At the r²SCAN level, niobium pentafluoride (NbF$_{5}$) (I4/m, tetragonal) shows a calculated bandgap of 5.0 eV.

According to GGA-PBEsol, Co$_{2}$ZrSi$_{2}$ (I4/mmm, tetragonal) (-3% equibiaxial strain in (001)) has a unit-cell edge length a of 3.592 Å, a cell parameter along the c axis of 9.803 Å, a crystal density of 6.965 g/cm^3, an average nearest-neighbor distance of 2.320 Å, a minimum first-shell coordination distance d$_{min}$ of Co of 2.200 Å and a longest Co bond length in the first coordination shell of 2.200 Å.